Formula, Space group, Case, Method, Remark, Result
MgIn2Se4, P-42m, "neutral missing In atom (V_In), 28-atom cell, from the pure elements", r2SCAN meta-GGA, -, E_f 4.2 eV
Y4RuCu2Zn, R-3m, "(11-20) surface, 4.9 Å film", r2SCAN+D3(BJ), -, density of electronic states g(E) within roughly 0.2 eV on either side of the Fermi level 0.846 states/eV per atom
Ba2HgO2Br2, C2/m, "S atom occupying a Br lattice site (S_Br), 1 in 8", HSE06 hybrid DFT, doubtful, highest spin moment of any atom 0.712 μB
Zr5AlSb3, P63/mcm, "Hg atom occupying an Al lattice site (Hg_Al), 1 in 4", vdW-DF2, -, density of electronic states g(E) within roughly 0.4 eV on either side of the Fermi level 0.515 states/eV per atom